r2SCAN run on In4Hf3Mg (Pmna, orthorhombic) finished: average interband dielectric loss factor ε″ over the 800–2500 nm band = 42
r2SCAN run on RuCo3Sb8 (P2/m, monoclinic) finished: average interband dielectric loss factor ε″ over the 800–2500 nm band = 9.4
r2SCAN run on Pd5Ta (Cmmm, orthorhombic) finished: average interband dielectric loss factor ε″ over the 800–2500 nm band = 33
r2SCAN run on La2CaN2 (Immm, orthorhombic) finished: average interband dielectric loss factor ε″ over the 800–2500 nm band = 7.3
r²SCAN+rVV10 run on Th4GeAsTe2 (P2/m, monoclinic) finished: average interband dielectric loss factor ε″ over the 800–2500 nm band = 22
r²SCAN+rVV10 run on InAg3Ba2Sb4 (P-4m2, tetragonal) finished: average interband dielectric loss factor ε″ over the 800–2500 nm band = 8.8
r2SCAN run on Nb3TiC4 (Cmmm, orthorhombic) finished: average interband dielectric loss factor ε″ over the 800–2500 nm band = 11
r2SCAN run on SnSc6P2Se3 (C2/m, monoclinic) finished: average interband dielectric loss factor ε″ over the 800–2500 nm band = 12